First-principles data

Q: What does r2SCAN+rVV10 with PBEsol's Born charges and ε∞ give for rutile TiO$_2$ ((111) film clamped to the lattice of IrO2, space group C2/m, the ideal rutile cell's axes a ≤ b, single domain at 0 K and fixed strain) (remark: this method missed its lab check; functionals disagree on whether it's polar; its symmetry isn't settled; undoped rutile TiO2 comes out much too soft)?
A: The lowest principal static permittivity is 81.7, the middle principal static permittivity is 152 and the highest principal static permittivity is 510.

Task: estimate the PBEsol result for rutile TiO2 ((110) film at -0.5% biaxial strain, space group Imma, the ideal rutile cell's axes a ≤ b, single domain at 0 K and fixed strain) (remark: the same calculation in r2SCAN+rVV10 missed its lab check; its symmetry isn't settled; undoped rutile TiO2 comes out much too soft).
Answer: lowest principal static permittivity 180, middle principal static permittivity 234 and highest principal static permittivity 455

Q: What does PBEsol give for (Zn + W)-doped rutile TiO$_2$ (8-f.u. cell, Ti sites substituted with 1 Zn and 1 W) (stress-free P1 phase, most stable arrangement tested, ideal rutile frame with a ≤ b, single-domain state at fixed strain and 0 K) (remark: the same calculation in r2SCAN+rVV10 missed its lab check; a very soft mode makes the permittivity uncertain along one axis; functionals give different space groups; the cell is polar, so this may be a frozen ferroelectric's response; undoped rutile TiO2 comes out much too soft)?
A: The lowest principal static permittivity is 87.4, the middle principal static permittivity is 95.5 and the highest principal static permittivity is 465.

Q: What does PBEsol give for Ca-substituted rutile TiO$_2$ with interstitial hydrogen (16-f.u. supercell, 1 Ca_Ti, 2 H_i) (stress-free P1 phase, most stable arrangement tested, ideal rutile frame with a ≤ b, single-domain state at fixed strain and 0 K) (remark: the same calculation in r2SCAN+rVV10 missed its lab check; the rutile cell can't hold a distortion that may lower it; undoped rutile TiO2 comes out much too soft)?
A: The lowest principal static permittivity is 99.5, the middle principal static permittivity is 129 and the highest principal static permittivity is 198.

Task: estimate the PBEsol result for the 8-formula-unit SrTiO$_3$ perovskite supercell with 1 La substituted for Sr and 1 Sc for Ti (one quasi-random cell, stress-free, space group R3, pseudocubic axes a ≤ b ≤ c, single domain at 0 K and fixed strain) (remark: the same calculation in r2SCAN+rVV10 missed its lab check; a very soft mode makes the permittivity uncertain along one axis; the cell is polar, so this may be a frozen ferroelectric's response; omits the quantum motion that keeps real SrTiO3 non-polar).
Answer: lowest principal static permittivity 87.3, middle principal static permittivity 115 and highest principal static permittivity 115

Q: What does PBEsol give for a rutile cell of 8 TiO$_2$ formula units in which silicon replaces 1 of the titanium atoms (single-domain (110) film, 0% epitaxial strain, C2/m phase, parent rutile axes a ≤ b, T = 0 K, fixed strain) (remark: the same calculation in r2SCAN+rVV10 missed its lab check; for one orientation of the dopants; undoped rutile TiO2 comes out much too soft)?
A: The lowest principal static permittivity is 75.9, the middle principal static permittivity is 101 and the highest principal static permittivity is 150.

Task: estimate the LDA result for (N + F)-doped rutile TiO$_2$ (16-f.u. cell, O sites substituted with 1 N and 1 F) (lowest arrangement found, stress-free, space group Fmm2, the ideal rutile cell's axes a ≤ b, single domain at 0 K and fixed strain) (remark: the same calculation in r2SCAN+rVV10 missed its lab check; functionals disagree over twofold along one direction; functionals disagree on how polar it is; the cell is polar, so this may be a frozen ferroelectric's response; undoped rutile TiO2 comes out much too soft).
Answer: lowest principal static permittivity 136, middle principal static permittivity 271 and highest principal static permittivity 291

Task: estimate the PBEsol result for perovskite-structured LaAlO$_3$ ((111)-oriented film under 0% biaxial strain, space group C2/c, pseudocubic axes with a ≤ b ≤ c, single domain, 0 K, constant strain) (remark: not checked against measurements).
Answer: lowest principal static permittivity 25.0, middle principal static permittivity 26.3 and highest principal static permittivity 29.3

Q: What does PBEsol give for (Nd + Ta)-doped rutile TiO$_2$ (8-f.u. cell, Ti sites substituted with 1 Nd and 1 Ta) (stress-free P1 phase, most stable arrangement tested, ideal rutile frame with a ≤ b, single-domain state at fixed strain and 0 K) (remark: the same calculation in r2SCAN+rVV10 missed its lab check; functionals give different forms of the rutile cell; functionals disagree over twofold along one direction; the cell is polar, so this may be a frozen ferroelectric's response; undoped rutile TiO2 comes out much too soft)?
A: The lowest principal static permittivity is 15.2, the middle principal static permittivity is 47.0 and the highest principal static permittivity is 49.3.

Task: estimate the r2SCAN+rVV10 with PBEsol's Born charges and ε∞ result for perovskite SrTiO3 with 1 Y for Sr and 1 Al for Ti in 8 formula units (one quasi-random cell, stress-free, space group P1, pseudocubic axes a ≤ b ≤ c, single domain at 0 K and fixed strain) (remark: this method missed its lab check; the cell is polar, so this may be a frozen ferroelectric's response; omits the quantum motion that keeps real SrTiO3 non-polar).
Answer: lowest principal static permittivity 86.5, middle principal static permittivity 115 and highest principal static permittivity 233

Task: estimate the r2SCAN+rVV10 with PBEsol's Born charges and ε∞ result for a perovskite SrTiO$_3$ supercell of 8 formula units with 2 Ti replaced by Ta and 1 Sr removed (most favorable arrangement found, cell and ions relaxed, space group P2, pseudo-cubic axes with a ≤ b ≤ c, monodomain fixed-strain response at 0 K) (remark: this method missed its lab check; the cell is polar, so this may be a frozen ferroelectric's response; omits the quantum motion that keeps real SrTiO3 non-polar).
Answer: lowest principal static permittivity 58.2, middle principal static permittivity 245 and highest principal static permittivity 317

Q: What does LDA give for In-doped anatase TiO$_2$ with 2 In on the Ti sublattice and 2 Li at interstitial sites per 8 f.u. (most stable ordering identified (P1), optimized at zero stress, undistorted anatase axes labeled so that a ≤ b, single-domain state at 0 K and fixed strain) (remark: the same calculation in r2SCAN+rVV10 missed its lab check)?
A: The lowest principal static permittivity is 17.7, the middle principal static permittivity is 30.8 and the highest principal static permittivity is 34.8.

Task: estimate the r2SCAN+rVV10 with PBEsol's Born charges and ε∞ result for rutile TiO2 with 1 Al for Ti and 1 F for O in 8 formula units (lowest arrangement found, (101) film clamped to the lattice of RuO2, space group P1, the ideal rutile cell's axes, single domain at 0 K and fixed strain) (remark: this method missed its lab check; for one orientation of the dopants; undoped rutile TiO2 comes out much too soft).
Answer: lowest principal static permittivity 63.8, middle principal static permittivity 86.5 and highest principal static permittivity 107

Q: What does LDA give for a superlattice of alternating (001) layers of perovskite SrTiO$_3$ and BaTiO$_3$ (2 and 2 cation planes in turn, stress-free, space group Cm, pseudocubic axes a ≤ b, single domain at 0 K and fixed strain) (remark: the same calculation in r2SCAN+rVV10 missed its lab check; functionals disagree over twofold along one direction; the cell is polar, so this may be a frozen ferroelectric's response; its symmetry isn't settled; omits the quantum motion that keeps real SrTiO3 non-polar)?
A: The lowest principal static permittivity is 118, the middle principal static permittivity is 227 and the highest principal static permittivity is 266.

Task: estimate the LDA result for Sc-doped rutile TiO$_2$ with 2 Sc replacing Ti and 1 O vacancy per 8 formula units (fully strained single-domain (101) epilayer on RuO$_2$, lowest-energy configuration sampled, SG P1, axes as in ideal rutile, at 0 K and constant strain) (remark: the same calculation in r2SCAN+rVV10 missed its lab check; undoped rutile TiO2 comes out much too soft).
Answer: lowest principal static permittivity 24.7, middle principal static permittivity 38.1 and highest principal static permittivity 48.5

Q: What does r2SCAN+rVV10 with PBEsol's Born charges and ε∞ give for perovskite CaTiO$_3$ with 1 Sc and 1 Ta both substituting for Ti per 8 formula units (most favorable arrangement found, cell and ions relaxed, space group P1, pseudo-cubic axes with a ≤ b ≤ c, monodomain fixed-strain response at 0 K) (remark: this method missed its lab check; the cell is polar, so this may be a frozen ferroelectric's response; r2SCAN+rVV10 overestimates undoped CaTiO3's permittivity)?
A: The lowest principal static permittivity is 94.7, the middle principal static permittivity is 134 and the highest principal static permittivity is 158.